Calculated properties

Q: What does r2SCAN+rVV10 give for the band of the bend of OH bonded to Si (mixed with the Si-O stretch of OH bonded to Si; 2 modes per cell) at the reacting site before the step O-SiMe3* + MgCp2 → O-Mg(C5H5)* + Si(C5H5)Me3 (earlier: SiMe3(NMe2) binds at O-H and loses NMe2 as HNMe2) on α-cristobalite SiO2(101) with 4.9 single silanols per nm² (1.6 nm² cell) (remark: not checked against measurements)?
A: The infrared intensity (per cell, field normal to the surface) is 240 km/mol.